Simulation summary

[DD-PBE0 on HSE06 geometries] 4H-SiC (P63mc), B on C's site next to Ge on Si's site, 4H polytype, charge +1, spin 1, on the hexagonal site of Si and the quasi-cubic site of C, about C1 symmetry, nucleus: C with 4 Si at 1.89 to 1.90 Å, 3.04 Å from the atom with the most spin (remark: the ground state is unsure): carbon-13 contact hyperfine coupling = 6.42 MHz, ¹³C anisotropic hyperfine parameter b (A∥ = a + 2b) = 5.39 MHz, site spin magnetisation (Voronoi-cell integration) = 0.111 electrons
[DD-PBE0 on HSE06 geometries] C (Fd3̄m, No. 227), Ru substitutional, charge +1, spin 1/2, about D2d symmetry, nucleus: C with 3 C at 1.51 to 1.52 Å and 1 Ru at 1.82 Å, 1.82 Å from the atom with the most spin, mean of 4 alike: carbon-13 contact hyperfine coupling = -12.9 MHz, ¹³C anisotropic hyperfine parameter b (A∥ = a + 2b) = 1.44 MHz, site spin magnetisation (Voronoi-cell integration) = 0.007 electrons